First-principles data

1. Y3Sc2Mg (space group P4/mmm, tetragonal): r²SCAN Y 4d partial density of states at the Fermi level per eV per Y atom 0.62, Sc 3d partial density of states at the Fermi level per eV per Sc atom 0.81
2. Y8IrIn2 (space group C2/m, monoclinic): r²SCAN Y 4d partial density of states at the Fermi level per eV per Y atom 0.82, Ir 5d partial density of states at the Fermi level per eV per Ir atom 0.25, In 5s partial density of states at the Fermi level per eV per In atom 0.008, In 5p partial density of states at the Fermi level per eV per In atom 0.26
3. MgHf4SnC2 (space group P-6m2, hexagonal): r²SCAN Hf 5d partial density of states at the Fermi level per eV per Hf atom 0.44, Sn 5s partial density of states at the Fermi level per eV per Sn atom 0.019, Sn 5p partial density of states at the Fermi level per eV per Sn atom 0.14, C 2p partial density of states at the Fermi level per eV per C atom 0.053
4. CrNi2Ir (space group I-4m2, tetragonal): r²SCAN Cr 3d partial density of states at the Fermi level per eV per Cr atom 0.80, Ni 3d partial density of states at the Fermi level per eV per Ni atom 0.76, Ir 5d partial density of states at the Fermi level per eV per Ir atom 0.61
5. Sc2AuZn2 (space group Cm): r²SCAN Sc 3d partial density of states at the Fermi level per eV per Sc atom 0.98, Au 5d partial density of states at the Fermi level per eV per Au atom 0.061, Zn 3d partial density of states at the Fermi level per eV per Zn atom 0.012
6. Sr2AuSn (space group P4/mmm): r²SCAN Sr 4d partial density of states at the Fermi level per eV per Sr atom 0.42, Au 5d partial density of states at the Fermi level per eV per Au atom 0.023, Sn 5s partial density of states at the Fermi level per eV per Sn atom 0.035, Sn 5p partial density of states at the Fermi level per eV per Sn atom 0.44
7. LaY14In (space group Amm2, orthorhombic): r²SCAN La 5d partial density of states at the Fermi level per eV per La atom 0.82, La 4f partial density of states at the Fermi level per eV per La atom 0.11, Y 4d partial density of states at the Fermi level per eV per Y atom 0.79, In 5s partial density of states at the Fermi level per eV per In atom 0.021, In 5p partial density of states at the Fermi level per eV per In atom 0.40
8. MgZn2-type DyOs2: r²SCAN Dy 5d partial density of states at the Fermi level per eV per Dy atom 0.41, Os 5d partial density of states at the Fermi level per eV per Os atom 1.18